methylated amorphous SiO2 (a model of SiOCH), with 2.8 Si-CH3 and 1.4 OH per nm², reaction O-[C3H9Si]* + TiI4 → O-TiI3* + [C3H9Si]I at a full inhibitor layer of (dimethylamino)trimethylsilane (bound by SiMe3(NMe2) + H* → SiC3H9* + C2H7N; 0.7 per nm²), 1.45 nm² cell; ωB97M-V//r2SCAN+rVV10 (remark: not checked against measurements; one patch of a glass that a learned potential made; the slab may have a lower form); transition-state energy (relative to the separated reactants) 1.34 eV; activation barrier (from the adsorbed state) 2.06 eV; reaction energy (from the separated reactants to the adsorbed products) -0.68 eV; reaction energy (from the separated reactants to the separated products) -0.17 eV
bare W(110), reaction [C4H9S]* + MoCp2H2 → H* + [C4H9S]MoH(C5H5)2 (MoCp2H2 = bis(cyclopentadienyl)dihydridomolybdenum) at a full inhibitor layer of butanethiol (bound by BuSH → C4H9S* + ½ H2; 6.1 per nm²), 1.48 nm² cell; rev-vdW-DF2//r2SCAN+rVV10 (remark: not checked against measurements; from a constrained structure, not a true saddle); transition-state energy (relative to the separated reactants) 6.26 eV; activation barrier (from the adsorbed state) 6.57 eV
bare Cu(111), reaction [C5H4N]* + HfCp2Me2 → Me* + [C5H4N]Hf(C5H5)2Me* (HfCp2Me2 = bis(cyclopentadienyl)dimethylhafnium) at a full inhibitor layer of pyridine (bound by pyridine → C5H4N* + ½ H2; 4.7 per nm²), 1.48 nm² cell; optB88-vdW//r2SCAN+rVV10 (remark: not checked against measurements; from a constrained structure, not a true saddle); transition-state energy (relative to the separated reactants) 4.49 eV; activation barrier (from the adsorbed state) 5.26 eV
bare TiN(100), reaction [C4H7O2]* + Ru(tmm)(CO)3 → [C4H7O2]Ru(tmm)(CO)2* + CO (Ru(tmm)(CO)3 = tricarbonyl(trimethylenemethane)ruthenium) at a full inhibitor layer of butanoic acid (bound by nPrCOOH → C4H7O2* + ½ H2; 5.6 per nm²), 1.78 nm² cell; optB88-vdW//r2SCAN+rVV10 (remark: not checked against measurements; from a constrained structure, not a true saddle); transition-state energy (relative to the separated reactants) 6.92 eV
clean Ru(0001) surface, reaction [C5H6O2]H* + Ru(acac)2(CO)2 → [C5H6O2]Ru(acac)(CO)2* + Hacac (Ru(acac)2(CO)2 = bis(acetylacetonato)dicarbonylruthenium) at a full inhibitor layer of acetylacetone (enol) (bound by Hacac → C5H7O2* + ½ H2; 2.5 per nm²), simulation cell cross-section 1.57 nm²; r2SCAN+rVV10 (remark: not checked against measurements; an unconfirmed saddle); transition-state energy (relative to the separated reactants) 1.56 eV; activation barrier (from the adsorbed state) 2.76 eV
amorphous HfO2 with 6.7 OH per nm², reaction O-H* + LaCp3 → O-La(C5H5)2* + CpH (LaCp3 = tris(cyclopentadienyl)lanthanum) at a full inhibitor layer of aniline (bound by aniline + OH* → C6H6N* + H2O; 4.2 per nm²), less one molecule per cell,, 1.19 nm² cell; HSE06-D3(BJ)//r2SCAN+rVV10 (remark: not checked against measurements; a surface atom is drawn up, over an unknown barrier; an unconfirmed saddle; one patch of a glass that a learned potential made); transition-state energy (relative to the separated reactants) 1.11 eV; activation barrier (from the adsorbed state) 2.25 eV; shift of the transition-state energy by the inhibitor (inhibited less uninhibited surface, each at its best site) 2.45 eV